Calculated properties

[r²SCAN] Zr5Al3C [P63/mcm], (10-10) surface: surface energy σ = 1.70 J/m^2
[r²SCAN+rVV10] Pt4SeS3 [P-4m2], (102) surface: surface energy σ = 1.09 J/m^2
[r²SCAN] Sr3Zr4Sn(AsO4)8 [Cm], (42-1) surface (remark: perhaps lowered by a distortion): surface energy σ = 0.63 J/m^2
[r²SCAN] SrCaMgWO6 [Pc], (010) surface: surface energy σ = 1.20 J/m^2
[r²SCAN] LuNiGa4 [Cmcm], (112) surface, spin-paired calculation: surface energy σ = 1.07 J/m^2
[r²SCAN] HfZr [P-6m2], (11-22) surface: surface energy σ = 2.03 J/m^2
[r²SCAN] La7YTi8Sb8O48 [P312], (10-11) surface: surface energy σ = 0.98 J/m^2
[r²SCAN] Ca2HfO4 [Pbca], (110) surface: surface energy σ = 1.29 J/m^2